Calculated properties

Ge dangling bond back-bonded to two Ge and one O near the GeO2/Ge(001) interface, 0.9 Å into the Ge from interface 1, total charge 0, reaction: Ge• + H2 → Ge-H + H | HSE06 + transition-state theory with a kT/h prefactor (remark: one path at one site in one model; the released atom ends up bonded, not free; not checked against measurements) | log₁₀ of the forward reaction rate (s⁻¹) including zero-point energy at 125 °C -1.9 | log₁₀ of the forward reaction rate (s⁻¹) including zero-point energy at 400 °C 4.4
Ni2Si (dinickel silicide) [Pnma], Co_Ni center, the 4c Ni site whose nearest neighbor is Si at 2.29 Å | PBEsol + defect scattering theory (remark: not checked against measurements) | average residual resistivity per at.% over crystal directions, dilute limit 3.71 μΩ cm per at.%
the gas-phase reaction HfI4 + SiH3OH → Hf(OSiH3)I3 + HI, second reactant: a molecular model of a lone silanol, in its smallest model; surface modeled: silica | PW6B95-D3(BJ)//ωB97X-D3(BJ) (remark: not checked against measurements) | ΔH_r(T = 298 K) -27.3 kJ mol⁻¹
Ru2Si [Pnma], N_i center | RPBE (remark: not checked against measurements) | ΔE_f relative to the most stable N site (Ru-rich limit set by E_f = 0 for a native defect) 0.00 eV | ΔE_f relative to the most stable N site (Si-rich limit set by E_f = 0 for a native defect) 0.00 eV | relative formation energy of N (most stable site = 0) at chemical potentials midway between the two limits 0.00 eV